{"formula": "Au4AlSn5", "sg": "No. 12", "case": "119Sn Mössbauer effect", "xc": "DFT (r2SCAN)", "site-averaged isomer shift δIS (CaSnO3 or SnO2 reference) [mm/s]": 2.65}
{"formula": "Ba2AuIn3Sn4", "sg": "No. 115", "case": "119Sn Mössbauer effect", "xc": "DFT (r2SCAN)", "site-averaged isomer shift δIS (CaSnO3 or SnO2 reference) [mm/s]": 2.23}
{"formula": "TiNbSnB", "sg": "P-6m2", "case": "119Sn Mössbauer spectrum", "xc": "DFT (r2SCAN)", "site-averaged isomer shift δIS (CaSnO3 or SnO2 reference) [mm/s]": 2.03}
{"formula": "Ba2Ag3Sn5", "sg": "No. 115", "case": "119Sn Mössbauer effect", "xc": "DFT (r2SCAN)", "site-averaged isomer shift δIS (CaSnO3 or SnO2 reference) [mm/s]": 2.32}